First-principles data

## Pt4ZnAl3 in I4/mmm, (100) surface, 4.0 Å film
DFT-PBEsol results
remark: doubtful
N(E) within ~0.2 eV of EF: 0.492 states/eV per atom

## (112̄0)-oriented V₂Mn₃CoSi₂ surface in R3m, #160, slab thickness = 7.9 Å
DFT-PBEsol results
remark: doubtful
N(E) within ~0.2 eV of EF: 0.784 states/eV per atom
spin polarization around the Fermi energy: -29.98 %
highest spin magnetic moment among all atomic sites: 1.784 μB

## (110)-oriented Co₂PtNiAl₂ surface in P4mm, #99, slab thickness = 3.9 Å
vdW-DF2 results
N(E) within ~0.2 eV of EF: 0.999 states/eV per atom
spin polarization around the Fermi energy: -38.33 %
highest spin magnetic moment among all atomic sites: 1.377 μB

## (010)-oriented PtAuAg₂ surface in C2/m, #12, slab thickness = 8.5 Å
r2SCAN+SOC results
remark: doubtful
N(E) within ~0.2 eV of EF: 0.391 states/eV per atom

## Ti₃SnC in P4/mbm, #127
DFT-r2SCAN results
N(E) within ~0.2 eV of EF: 0.891 states/eV per atom

## (101)-oriented Ca₄ZrPd₅ surface in P4/mmm, #123, slab thickness = 10.1 Å
DFT-HSE06 results
N(E) within ~0.2 eV of EF: 0.489 states/eV per atom

## (100)-oriented ScTi₂N₂ surface in Immm, #71, slab thickness = 9.3 Å
DFT (LDA) results
N(E) within ~0.2 eV of EF: 0.791 states/eV per atom

## Pd₃ZnIn₂ in P4/mmm, #123
EV93 results
N(E) within ~0.2 eV of EF: 0.349 states/eV per atom

## (101̄0)-oriented BaPd₂Au surface in R3̄m, #166, slab thickness = 8.0 Å
r2SCAN+SOC results
N(E) within ~0.2 eV of EF: 0.433 states/eV per atom

## IrRh2In3, (010) film, about 13 Å thick ({110} on the underlying cubic axes), with Tl for the outermost In
LDA (VWN) results
N(E) within ~0.2 eV of EF: 0.524 states/eV per atom

## (101̄1)-oriented Fe₃SnGe surface in R3̄m, #166, slab thickness = 8.5 Å
DFT-r2SCAN results
N(E) within ~0.2 eV of EF: 0.522 states/eV per atom
spin polarization around the Fermi energy: -22.23 %
highest spin magnetic moment among all atomic sites: 2.962 μB

## Ni₃AgAl₄ in P4/mmm, #123
v2-sregTM results
N(E) within ~0.2 eV of EF: 0.331 states/eV per atom

## (101̄0)-oriented AuBi₂Sb surface in R3̄m, #166, slab thickness = 6.2 Å
DFT-HSE06 results
N(E) within ~0.2 eV of EF: 0.257 states/eV per atom

## BaLaAu₄ in P6/mmm, #191
HISS results
N(E) within ~0.2 eV of EF: 0.505 states/eV per atom

## Hf₆InN in R3̄, #148
HISS results
N(E) within ~0.2 eV of EF: 0.541 states/eV per atom

## Rh₂Ni in Pmmn, #59
HSE03 results
N(E) within ~0.2 eV of EF: 0.761 states/eV per atom
spin polarization around the Fermi energy: -21.74 %
highest spin magnetic moment among all atomic sites: 1.151 μB

## (101̄0)-oriented Sc₂InN surface in P6₃/mmc, #194, slab thickness = 11.2 Å
DFT (LDA) results
N(E) within ~0.2 eV of EF: 0.623 states/eV per atom

## (110)-oriented Sc₅Co₄Ga surface in P4/mmm, #123, slab thickness = 4.4 Å
DFT-r2SCAN results
N(E) within ~0.2 eV of EF: 0.869 states/eV per atom
spin polarization around the Fermi energy: -33.04 %
highest spin magnetic moment among all atomic sites: 1.466 μB

## Ti₂PS₂ in R3̄m, #166, free-standing 2D crystal, 3 monolayers
DFT (LDA) results
N(E) within ~0.2 eV of EF: 0.481 states/eV per atom

## (001)-oriented Hf₅TaRu₆ surface in Immm, #71, slab thickness = 6.8 Å
SG4 results
N(E) within ~0.2 eV of EF: 0.663 states/eV per atom

## (101)-oriented Mg₅Zn₄Al₄ surface in I4/m, #87, slab thickness = 7.6 Å
DFT-r2SCAN results
remark: doubtful
N(E) within ~0.2 eV of EF: 0.377 states/eV per atom

## V3Mo4 in I4/mmm, (100) surface, 6.1 Å film
r2SCAN+SOC results
N(E) within ~0.2 eV of EF: 1.097 states/eV per atom

## (101)-oriented KRh₂P₂ surface in I4/mmm, #139, slab thickness = 7.4 Å
vdW-DF-cx results
N(E) within ~0.2 eV of EF: 0.707 states/eV per atom

## YZrAs in I4/mmm
DFT-PBEsol results
N(E) within ~0.2 eV of EF: 0.812 states/eV per atom
isotropic shear modulus μ (Hill approximation): 56.37 GPa
E_Hill: 142.5 GPa
C11: 151.3 GPa
C12: 98.98 GPa
C13: 50.11 GPa